First-principles data

Compound  Case  Theory  Remark  Specific resistance of the spin-up channel [fΩ m²]  AR_↓ [fΩ m²]
Mn at the Σ3(111)[1-10] coherent twin boundary in fcc Cu  substituting for Cu, 3.01 solute atoms per nm²  LDA + Landauer transport  the same calculation in r2SCAN missed its lab check on pure metals' clean boundaries; the solute hardly binds there; the solute's site lies off the boundary plane; what a magnetic solute adds depends strongly on the functional; may not be converged  0.136  0.744
Co at the (10-13)[1-210] symmetric tilt boundary in hexagonal close-packed Ru  substituting for Ru, 2.25 solute atoms per nm²  PBEsol + Landauer transport  the same calculation in r2SCAN missed its lab check on pure metals' clean boundaries; the functionals differ widely on the added resistance; what a magnetic solute adds depends strongly on the functional; the functionals differ on the solute's moment; may not be converged; its magnetic state is unsure  0.666  0.666
the C54 TiSi2(001) / 28.8 O atoms per nm² / C54 TiSi2(001) junction  listed from the bottom up, close-packed rows parallel, with a the shortest axis and c the longest  r²SCAN + Landauer transport  this method missed its lab check on sharp joins of pure metals; an idealized interface; tunneling, so only an order of magnitude; it has moments that may be an artifact; a lower structure may exist  2700  2350
the Σ13 (510)[001] symmetric tilt grain boundary in CsCl-type RuAl  -  LDA + Landauer transport  the same calculation in r2SCAN missed its lab check on pure metals' clean boundaries; its magnetic state is unsure  1.21  1.21